Computed values

bare ruthenium (0001) substrate compared with a beta-Si3N4 (0001) substrate exposing 6.0 OH and 6.0 NH sites per nm², initial uptake of tricarbonyl(trimethylenemethane)ruthenium after the inhibitor acetylacetone (enol) (100 Pa; a full layer wherever it stays), precursor supplied at 10 Pa by transition-state theory on rev-vdW-DF2//r²SCAN+rVV10 (no better than guessing on published processes) (remark: this method missed its lab check on sticking probabilities; first steps on ideal surfaces, not a film's selectivity; the slab has a lower form; this approach missed its lab check on selectivity; uptake on Ru(0001) is rough; uptake on hydroxylated Si3N4 may be too low) => log10 of the uptake rate on Ru(0001) over that on hydroxylated Si3N4 (150 °C) 3.7